Simulation summary

Task: estimate the r2SCAN+rVV10 result for CuIn3As2Se2 [Cmm2].
Answer: V/N 26.3 Å³ per atom

Task: estimate the DFT (r2SCAN) result for Mg2Au [Pnma].
Answer: compression modulus 63 GPa

Task: estimate the DFT (r2SCAN) result for a Zr2Ta3Ge4(11-3) slab [P21/c].
Answer: E_surf 1.94 J/m²

Q: What does DFT (r2SCAN) give for YAg6Si2 [P4/mmm]?
A: The density is 8.16 g/cc, the signed distance to the hull of all other phases (positive above) is 30 meV atom⁻¹, the cohesive energy is 3.61 eV per atom and the D(E_F) is 0.30 per eV per atom.